DFT results

GaCl [C2/m], +3.6% shear strain between [100] and [010]
functional: optPBE-vdW
E$_{strained}$ − E$_{unstrained}$: 1.304 meV per atom
τ: 0.401 GPa

Pt$_{4}$Co [I4/mmm]
functional: mTASK
magnetization M: 0.72 μB/atom

ZnAg$_{2}$GeSeTe$_{3}$ [Cm]
functional: PBEsol
DOS near E$_{F}$ (about ±0.2 eV): 0.134 states/eV per atom

PbSrLi$_{2}$Sb$_{2}$ [P-3m1]
functional: PBEsol
c$_{13}$: 25.12 GPa
c$_{33}$: 50.32 GPa
c$_{44}$: 32.10 GPa
50th-percentile optical transition energy: 1.736 eV
Poisson's ratio (Hill): 0.209
speed of sound (longitudinal, polycrystalline): 3.552 km s⁻¹

FrCsPb2F6 [Fm-3m], -2.4% equibiaxial strain in (111)
functional: PET-MAD-S 1.6 (machine-learned potential)
average volume per atom: 22.3 Å3/atom

SnInSb [F-43m], cell parameters taken from AgSnSb
functional: r2SCAN
lowest optical-branch frequency at the BZ center (negative for an imaginary mode): 114.0 cm⁻¹

SrPdAg [P-6m2]
functional: r2SCAN
DOS near E$_{F}$ (about ±0.2 eV): 0.302 states/eV per atom
average v$_{F}$: 8.738 10⁵ m/s
intraband plasma frequency ω$_{p}$ (isotropic average): 4.894 eV
free-carrier plasma energy in the ab plane: 5.442 eV
ω$_{p}$ ∥ c: 3.553 eV
⟨ρλ⟩ (orientational average): 17.68 10⁻¹⁶ Ω m²

SiC [Imm2], at 8 GPa
functional: SCAN
calculated smallest valence-to-conduction band gap at the same k-point: 1.919 eV
observed: SiC (3C, F-43m) at ambient pressure: smallest direct gap = 6.0 eV (298 K)

Cu4TiS4 [I-42m]
functional: PET-OMAD-S (machine-learned potential)
formation energy from the elements: -0.66 eV/atom

phosphorus trichloride (PCl$_{3}$) [P6$_{3}$]
functional: PBEsol+D3(BJ)
remark: without LO-TO splitting
highest phonon wavenumber at q = 0 (without LO–TO splitting): 488 cm⁻¹

ZnPd$_{2}$MgSr [I-4m2]
functional: PET-MAD-S 1.6 (machine-learned potential)
c$_{44}$: 26.96 GPa
Poisson's ratio (Hill): 0.340
speed of sound (longitudinal, polycrystalline): 3.927 km s⁻¹
transverse acoustic velocity v$_{T}$ in polycrystalline form: 1.932 km s⁻¹
θ$_{D}$ from the mean sound velocity: 235.1 K

AlSr$_{2}$O$_{3}$H [I4mm], under 12 GPa
functional: r2SCAN
static relative permittivity: 9.6

Ga$_{2}$Cu$_{2}$CaSr [P-3m1]
functional: HSE06
average volume per atom: 22.7 Å3/atom

RbCsSbF$_{5}$ [Amm2], +1.6% biaxial strain parallel to (100), zero out-of-plane strain
functional: r2SCAN
remark: without LO-TO splitting
highest phonon wavenumber at q = 0 (without LO–TO splitting): 536 cm⁻¹

cubic diamond (carbon), +2.4% uniaxial deformation along [111], cell otherwise fixed
functional: PBEsol
calculated band-gap energy: 3.96 eV
observed: unstrained C (diamond, Fd-3m): band gap = 5.5 eV (298 K)

ordered ZnTe$_{0.5}$Se$_{0.5}$ [Cm]
functional: Stillinger-Weber (force field)
average volume per atom: 33.2 Å3/atom

Au$_{2}$RbKCs$_{2}$P$_{2}$ [Pm]
functional: RPA@r2SCAN
formation energy referenced to the P21/m phases of CsRbAuP and CsKAuP: -2.058 meV per atom

Cd$_{3}$MgS$_{2}$Se$_{2}$ [R3m]
functional: optB86b-vdW
formation energy from the elements: -0.81 eV/atom

ZnCdSn2O6 [R3]
functional: r2SCAN+D3(BJ)
ε$_{∞}$ (isotropic average): 4.417
directionally averaged long-wavelength refractive index: 2.102

Ti2GeN [P63/mmc]
functional: PBEsol
formation energy from the elements: -1.36 eV/atom

Ti$_{5}$WC$_{3}$N$_{3}$ [P4mm]
functional: r2SCAN+SOC
DOS near E$_{F}$ (about ±0.4 eV): 0.304 states/eV per atom

Al$_{2}$AgLiTe$_{4}$ [I-4]
functional: PBEsol
hole effective mass (harmonic mean over directions): 0.375 mₑ
Hill shear modulus: 14.90 GPa
VRH Young's modulus: 39.59 GPa
c$_{11}$: 52.07 GPa
c$_{12}$: 30.33 GPa

Cu$_{2}$AlBa [R3m]
functional: PBEsol
formation energy from the elements: -0.13 eV/atom

CdPb5Se3Te3 [P3m1]
functional: r2SCAN
formation energy from the elements: -0.46 eV/atom